compound	symmetry	system	theory	result	measured
Pd3Co3Fe2	P4mm, No. 99	-	DFT (PBEsol)	total magnetic moment per atom 1.46 μB/atom	-
AlTi	P-6m2, No. 187	+1.6% biaxial strain in the (11-20) plane	DFT (PBE)	cell volume per atom 16.9 Å³ per atom	-
Pt3PdSi4	Pm	+2% uniaxial strain along [100]	DFT (PBE)	density of states N(E) averaged over approximately E_F ± 0.2 eV 0.256 states/eV per atom; E_strained − E_unstrained 3.408 meV atom⁻¹; σ (uniaxial, tension positive) 3.553 GPa	-
MgO2	R-3m, No. 166	-	DFT (PBE)	formation energy from the elements -1.61 eV atom⁻¹	MgO2 (Pa-3): formation enthalpy = -148.9 kcal/mol, or -2.152 eV/atom (298 K)
MoWS3Se	-	free-standing 2D crystal	WC	calculated minimum direct energy gap 1.793 eV	-
In3Sc2YN6	P3m1, No. 156	-	DFT (LDA)	electron effective mass 0.47 m₀	-
Ge9Si	R3m	+2% uniaxial strain along [11-20]	GFN1-xTB (tight binding)	cell volume per atom 24.3 Å³ per atom	-
YNaF4	R-3m, No. 166	-	DFT (LDA)	bulk modulus B 66 GPa	-